Computed values

r²SCAN gives TlCaRhI$_6$ [No. 149] a calculated band gap E$_g$ of 1.35 eV.
r²SCAN+rVV10 gives aluminium monoselenide (AlSe) [No. 71] a D(E) averaged from about 0.4 eV below to about 0.4 eV above E$_F$ of 0.385 states/eV per atom.
GGA-PBEsol predicts that TaHf$_2$AlB$_8$ [No. 191] (in the TaNb$_2$AlB$_8$ lattice) has a D(E) averaged from about 0.4 eV below to about 0.4 eV above E$_F$ of 0.167 states/eV per atom.
HSE06+D3(BJ) gives trigonal ReVS3Se [#156] a calculated band gap E$_g$ of 0.00 eV.